Computed values

When BaAl2Se4 (Cccm, No. 66) is calculated with r²SCAN and r²SCAN+rVV10, the frequency of the highest polar LO mode is 410 cm-1.
When Mg2(BO3)F (Pnma, No. 62) (at 600 K) is calculated with DFT (r2SCAN), the lattice contribution to the thermal conductivity parallel to a is 4.5 W/m·K, the lattice thermal conductivity along the b axis is 6.4 W/m·K and the c-axis lattice thermal conductivity is 4.1 W/m·K.
When holes in the valence band of ordered Sr0.8Ca0.2S (I4/mmm, No. 139) is calculated with HSE06 + SOC, the thermoelectric power (TEP) at 600 K with doping of 1e+18 per cubic centimetre is 643 uV/K, the thermoelectric power (TEP) at 600 K with doping of 1e+19 per cubic centimetre is 446 uV/K, the thermoelectric power (TEP) at 600 K with doping of 1e+20 per cubic centimetre is 256 uV/K and the thermoelectric power (TEP) at 600 K with doping of 1e+21 per cubic centimetre is 107 uV/K.
We ran DFT (r2SCAN) on SrMgSn(PO4)2 (P-1, No. 2) and found that its electron polaron coupling constant α is 7.47, its Fröhlich coupling constant α for holes is 9.93 and its average LO phonon energy is 47 meV.
We ran r²SCAN+U on BiVO(PO4) (P-1, No. 2) and found that its root-mean-square displacement of bismuth atoms along a at 298 K is 0.079 Å, its rms vibrational amplitude of Bi in the b direction at 298 K is 0.069 Å, its 298 K rms displacement ⟨u_c²⟩^(1/2) of bismuth atoms is 0.085 Å, its root-mean-square displacement of vanadium atoms along a at 298 K is 0.070 Å, its rms vibrational amplitude of V in the b direction at 298 K is 0.075 Å and its 298 K rms displacement ⟨u_c²⟩^(1/2) of vanadium atoms is 0.076 Å.
When AgAlS2 (P3m1, No. 156) is calculated with DFT (r2SCAN), the shortest Al–S bond length is 2.38 Å and the shortest Ag–S bond length is 2.42 Å.
When Fe2AlB2 (Cmmm) is calculated with DFT (r2SCAN), the S11 at 0 K is 2.51 1/TPa, the S22 at 0 K is 2.78 1/TPa, the S33 at 0 K is 2.85 1/TPa, the S12 at 0 K is -0.58 1/TPa, the S13 at 0 K is -0.60 1/TPa and the S23 at 0 K is -0.63 1/TPa.
We ran DFT (r2SCAN) on VRuAs (F-43m, No. 216) and found that its ΔE_f is -0.5 eV/atom.
We ran r²SCAN+U and HSE06 on Mn2CrTaO6 (R3) (remark: signs depend on the cell's orientation) and found that its piezoelectric coefficient d11 is -0.1 pC/N, its piezoelectric coefficient d14 is -0.1 pC/N, its piezoelectric coefficient d15 is 1.1 pC/N, its piezoelectric coefficient d22 is 0.1 pC/N, its piezoelectric coefficient d31 is -3.1 pC/N and its piezoelectric coefficient d33 is 10.0 pC/N.
We ran DFT (r2SCAN) on X2-Lu2SiO5 and found that its shortest Si–O bond length is 1.62 Å and its shortest Lu–O bond length is 2.15 Å.
When Ta3S5 (P1, No. 1) is calculated with DFT (r2SCAN), the cohesion energy calculated with SO coupling is 5.89 eV/atom.
When Ba(VO)2(PO4)2 (P21/c) is calculated with r²SCAN+U and HSE06, the frequency of the highest polar LO mode is 1201 cm-1.